Computed values

We ran r2SCAN+rVV10 on a sheet of SnZnS2 (P63mc) (2 layers) (remark: doubtful) and found that its work function φ is 3.29 eV.